Task: estimate the rSCAN result for a sheet of ZrSn2Se5S (remark: doubtful: it includes the strain energy of another functional's geometry).
Answer: E$_{f}$ -0.8 eV per atom

Q: What does GGA-PBEsol give for In$_{2}$NP (P3m1)?
A: The cell parameter a is 3.814 angstrom, the unit cell dimension c is 6.367 angstrom, the volumetric mass density is 5.685 g/cm³, the nearest-neighbor distance averaged over all atoms is 2.263 angstrom and the shortest interatomic distance d$_{min}$ is 2.161 angstrom.

Task: estimate the r²SCAN result for ZrO$_{2}$ (Pca2$_{1}$).
Answer: theoretical band-gap energy 4.4 eV
In experiments on ZrO2 (phase not stated), the band gap is 5.8 eV.

Task: estimate the GGA-PBE result for WRuO$_{4}$ (Cmmm).
Answer: near-Fermi-level density of states (DOS, window half-width ≈ 0.2 eV) 0.466 states/eV per atom, G$_{H}$ 109.5 GPa and Hill-averaged Young's modulus 286.4 GPa

Task: estimate the PBE+D3 result for a (110)-oriented surface of LiZn (Pm-3m) (6.4 Å thin film).
Answer: work function φ 3.6 eV

Q: What does vdW-DF-cx give for a (001)-oriented surface of Fe$_{3}$Ni$_{2}$ (Immm) (13.3 Å thin film)?
A: The work function φ is 3.9 eV.

Task: estimate the PET-OMat-S (machine-learned potential) result for AuCuSn$_{2}$ (P-3m1).
Answer: E$_{f}$ -0.1 eV per atom

Task: estimate the BLYP result for a (010)-oriented surface of PtNiCu$_{2}$ (Cm) (7.9 Å thin film).
Answer: work function φ 4.1 eV